Computed values

DFT (PBEsol) predicts that the (110) surface plane of Al5Fe4Ni [P4/mmm, No. 123] (t_film = 8.1 Å) has a work function of 4.69 eV.
r2SCAN meta-GGA predicts that the (100) surface plane of AsTaTe [Immm, No. 71] (t_film = 3.6 Å) has a work function of 4.19 eV.
DFT-LDA gives a V_I^{0} center in Cl2I2Zr [P2/c, No. 13] (30-site supercell) a total spin magnetic moment of the cell of 1 Bohr magnetons and a maximum atom-resolved spin moment of 0.414 Bohr magnetons.
SevenNet-0 (machine-learned potential) gives La3Rh2In2Ga [Amm2] a V/N of 25.5 Å³/atom.
MACE-MPA-0 (machine-learned potential) gives the (001) surface plane of Rh2Sn [Pnma, No. 62] (t_film = 16.0 Å) a specific surface energy of 1.49 J/m².
DFT (PBEsol) gives a Sn_Ga center (4-fold site) in AgCu4Ga3Y2 [C222, No. 21] (1 in every 9 substituted) a density of states within about 0.4 eV of the Fermi energy of 0.537 states/eV per atom.
HSE12s gives a (100) film of Co3Si (about 8 Å thick, with Fe for the outermost Co) a density of states within about 0.2 eV of the Fermi energy of 0.189 states/eV per atom and a spin polarization near the Fermi level of 6.15 %.
When Gd2Mo3O12 (P-421m) is measured, a = 7.393, c = 10.67 Å (HT-form, tetragonal). DFT (PBEsol) predicts that tetragonal Gd2Mo3O12 has a cell length a of 7.411 angstrom and a c-axis lattice parameter of 10.64 angstrom.
PET-MAD-S 1.6 (machine-learned potential) predicts that Ba2Ag4BiAs3 [P-4m2] has a V/N of 24.9 Å³/atom.
DFT (PBEsol) predicts that a (101) film of W2Mo (about 12 Å thick ({310} on the underlying cubic axes)) has a cell length a of 3.145 angstrom, a b-axis length of 9.944 angstrom, an average distance from each atom to its closest neighbor of 2.648 angstrom and a vertical height h between the lowest and highest atoms of 10.51 angstrom.
r2SCAN meta-GGA predicts that an Ag_Sn^{0} center (site 1 of 2) in AgPd12Sn3 [P4/mmm, No. 123] (32-atom simulation cell, with respect to the elemental phases) has an E_f of 1.84 eV.
HSE06 hybrid DFT predicts that the (11-20) surface plane of FeNi6 [R-3, No. 148] (t_film = 9.8 Å) has a density of states within about 0.2 eV of the Fermi energy of 0.267 states/eV per atom, a spin polarization near the Fermi level of -12.73 % and a maximum atom-resolved spin moment of 3.477 Bohr magnetons.